hexagonal Co₃Si (303̄1) surface (P6₃/mmc, no. 194) by r²SCAN → surface energy 2.0 J/m2
rhombohedral SbSe₂ (101̄7) surface (R3̄m, no. 166) by r2SCAN+D4 → surface energy 0.4 J/m2
tetragonal AcGaN (110) surface (P4/nmm, no. 129) by r²SCAN → surface energy 0.5 J/m2
monoclinic Ba₇VO₂(O₂)₇ (010) surface (Cm, no. 8) by r²SCAN → surface energy 0.5 J/m2